Calculated properties

With PBE, we obtain for F6PRb (No. 58) a ΔEf of -2.78 eV atom⁻¹.

With HSE06, we obtain for AlNaS4Sn (No. 82) a computed E_gap of 3.59 eV.

Calculations on NiRh (No. 141) with PBE yield a magnetic moment of 0.80 μ_B/atom.

Calculations on B2O3 (No. 199) with HSE06 yield a computed E_gap of 8.50 eV. Measurements on B2O3 (amorphous) find an optical gap of 7.2 eV.

Calculations on B2H7K (No. 5) with PBE yield an average volume per atom of 12.0 Å³/atom.

Calculations on Mn5O6 (No. 12) with r2SCAN yield a ρ of 5.18 g/cm3, an energy above the convex hull of competing phases of 91 meV atom⁻¹, a crystal binding energy relative to isolated atoms of 4.94 eV atom⁻¹ and a Fermi-level density of states of 0.21 per eV per atom.

With PBEsol against the same mixture, we obtain for CoOSeSr (No. 186) (compare: mixture) an energy above the competing phase assemblage at the GGA-PBEsol level of 52 meV atom⁻¹.

Calculations on CsF6HgIr (No. 74) with r2SCAN yield an average volume per atom of 18.1 Å³/atom.